According to HSE06, the complex formed by N at the O position and Mg at the Si position in low quartz (SiO2) (charge +1, spin 1, about C1 symmetry, nucleus: O with 2 Si at 1.59 to 1.63 Å, 2.79 Å from the atom with the most spin) has a p contribution to the site's PAW-sphere spin magnetisation of 0.018 electrons.

At the HSE06 level, Na at the Hf position in monoclinic HfO2 (P2_1/c) (charge -2, spin 1/2, about C1 symmetry, nucleus: O with 1 O at 2.15 Å and 4 Hf at 2.19 to 2.31 Å, 2.15 Å from the atom with the most spin) (remark: this charge is never the stable one) shows a p contribution to the site's PAW-sphere spin magnetisation of 0.233 electrons.